With DD-r²SCANH with spin-orbit coupling, we obtain for defect chalcopyrite ZnAl2Se4 an offset of the lowest direct gap above the band gap computed with DD-r²SCANH of 0.00 eV.

With DFT (r2SCAN), we obtain for the (112) surface of Cs3MnBr5 in #140 an E_surf of 0.17 J/m^2.